Simulation summary

triclinic perovskite BiNiO₃
functional: r2SCAN+U shifted to the HSE06 gap
static refractive index n(0): 2.64
high-frequency dielectric constant: 6.98
RI at 589 nm: 3.22
long-wavelength Δn: 0.190
double refraction for 589 nm light: 0.468
direct optical absorption onset E_onset at 1 μm⁻¹: 1.83 eV

RbKRhF6 (P3m1)
functional: r2SCAN shifted to the HSE06 gap
static refractive index n(0): 1.62
high-frequency dielectric constant: 2.63
RI at 589 nm: 1.68
long-wavelength Δn: 0.039
double refraction for 589 nm light: 0.079
direct optical absorption onset E_onset at 1 μm⁻¹: 2.38 eV

trigonal PbPdNpO₆ (P3̄1c, #163)
functional: r2SCAN shifted to the HSE06 gap
static refractive index n(0): 2.56
high-frequency dielectric constant: 6.54
RI at 589 nm: 2.86
long-wavelength Δn: 0.141
double refraction for 589 nm light: 0.150
direct optical absorption onset E_onset at 1 μm⁻¹: 2.39 eV

tetragonal Al₂GeTe (I4̄2d, #122)
functional: r2SCAN+rVV10 shifted to the HSE06 gap
static refractive index n(0): 3.12
high-frequency dielectric constant: 9.71
RI at 589 nm: 3.61
long-wavelength Δn: 0.020
double refraction for 589 nm light: 0.016
direct optical absorption onset E_onset at 1 μm⁻¹: 2.42 eV

bixbyite Al₂O₃ (Ia3̄, #206)
functional: r2SCAN shifted to the HSE06 gap
static refractive index n(0): 1.70
high-frequency dielectric constant: 2.91
RI at 589 nm: 1.72
Abbe value: 87
direct optical absorption onset E_onset at 1 μm⁻¹: 7.36 eV
calculated energy difference ΔE (absorption onset minus band gap): 0.04 eV
expt.: Al2O3 (R-3c): electronic permittivity = 3.1 (single crystal, 300 K); Al2O3 (phase not stated): refractive index = 1.76 (at 760 nm)

orthorhombic Cs₂FeSe₂ (Ibam, #72)
functional: r2SCAN+rVV10 shifted to the HSE06 gap
static refractive index n(0): 2.11
high-frequency dielectric constant: 4.43
RI at 589 nm: 2.30
long-wavelength Δn: 0.346
double refraction for 589 nm light: 0.657
direct optical absorption onset E_onset at 1 μm⁻¹: 2.72 eV

Na3BrCl2 (P-3m1)
functional: r2SCAN shifted to the HSE06 gap
static refractive index n(0): 1.62
high-frequency dielectric constant: 2.63
RI at 589 nm: 1.64
long-wavelength Δn: 0.001
double refraction for 589 nm light: 0.001
Abbe value: 43

SiO2 (C2/m)
functional: r2SCAN shifted to the HSE06 gap
static refractive index n(0): 1.36
high-frequency dielectric constant: 1.84
RI at 589 nm: 1.36
long-wavelength Δn: 0.001
double refraction for 589 nm light: 0.001
Abbe value: 87
expt.: SiO2 (amorphous): electronic permittivity = 2.13 (293 K, square of refractive index); SiO2 (quartz (amethyst), P3121): size of the birefringence = 0.009 (single crystal); SiO2 (quartz): refractive index = 1.544 (white light)